DFT results

crystal & case & theory & remark & stable charge state q at E$_{F}$ = E$_{V}$ (amorphous Y$_{2}$O$_{3}$) [e] & q at E$_{F}$ = E$_{CBM}$ of amorphous Y$_{2}$O$_{3}$ [e] \\
\hline
interstitial H atom in the vicinity of the a-Y$_{2}$O$_{3}$/a-SiO$_{2}$ interface & host a-Y$_{2}$O$_{3}$, depth from interface 1: 3.8 Å, bonded neighbors: 1 O at q = +2, 3 Y at q = -1 & r2SCAN & one site in one model; shallow levels aren't counted; includes a wider rearrangement of the stack; a charge may be bound only by the small cell; its depth differs with its charge & 2 & -1 \\